1. ordered Mg₀.₄Cd₀.₆S (I4̄m2), (100)-oriented surface, 4.1 Å thick: HSE06 valence band maximum below the vacuum level 6.78 eV